Calculated properties

We ran scalar-relativistic r2SCAN on an isolated neutral Tc–Au atom pair (head-on impact, CM-frame energies, lowest electronic state obtained) (remark: not checked against measurements) and found that its internuclear separation at closest approach for E = 300 eV is 0.970 angstrom, its internuclear separation at closest approach for E = 1000 eV is 0.736 angstrom and its internuclear separation at closest approach for E = 3000 eV is 0.539 angstrom.

We ran scalar-relativistic LDA on an isolated pair of neutral Sn and Xe atoms (lowest electronic state found, head-on collision, by centre-of-mass energy) (remark: not checked against measurements) and found that its internuclear separation at closest approach for E = 1000 eV is 0.740 angstrom and its internuclear separation at closest approach for E = 3000 eV is 0.532 angstrom.

We ran scalar-relativistic Hartree-Fock on an isolated pair of neutral Co and Ni atoms (lowest electronic state found, head-on collision, by centre-of-mass energy) (remark: not checked against measurements) and found that its internuclear separation at closest approach for E = 3000 eV is 0.3736 angstrom.

We ran scalar-relativistic ωB97M-V on an isolated neutral Rh–Ta atom pair (head-on impact, CM-frame energies, lowest electronic state obtained) (remark: not checked against measurements) and found that its internuclear separation at closest approach for E = 300 eV is 0.941 angstrom, its internuclear separation at closest approach for E = 1000 eV is 0.717 angstrom and its internuclear separation at closest approach for E = 3000 eV is 0.529 angstrom.

When an isolated neutral Tc–Pb atom pair (head-on impact, CM-frame energies, lowest electronic state obtained) is calculated with scalar-relativistic ωB97M-V (remark: not checked against measurements; lacks spin-orbit coupling, which matters here), the internuclear separation at closest approach for E = 1 eV is 2.089 angstrom, the internuclear separation at closest approach for E = 3 eV is 1.989 angstrom, the internuclear separation at closest approach for E = 10 eV is 1.791 angstrom, the internuclear separation at closest approach for E = 30 eV is 1.554 angstrom and the internuclear separation at closest approach for E = 100 eV is 1.258 angstrom.

We ran scalar-relativistic PBE0 on a system of two uncharged Br atoms in free space (head-on impact, CM-frame energies, lowest electronic state obtained) (remark: not checked against measurements) and found that its internuclear separation at closest approach for E = 1 eV is 1.835 angstrom, its internuclear separation at closest approach for E = 3 eV is 1.752 angstrom, its internuclear separation at closest approach for E = 10 eV is 1.591 angstrom, its internuclear separation at closest approach for E = 30 eV is 1.380 angstrom, its internuclear separation at closest approach for E = 100 eV is 1.105 angstrom and its internuclear separation at closest approach for E = 300 eV is 0.844 angstrom.

When an isolated neutral Ar–Rh atom pair (head-on impact, CM-frame energies, lowest electronic state obtained) is calculated with scalar-relativistic Hartree-Fock (remark: not checked against measurements), the internuclear separation at closest approach for E = 1000 eV is 0.568 angstrom and the internuclear separation at closest approach for E = 3000 eV is 0.3878 angstrom.

We ran scalar-relativistic MP2 on an isolated neutral Mn–Tl atom pair (head-on impact, CM-frame energies, lowest electronic state obtained) (remark: not checked against measurements) and found that its internuclear separation at closest approach for E = 300 eV is 0.888 angstrom.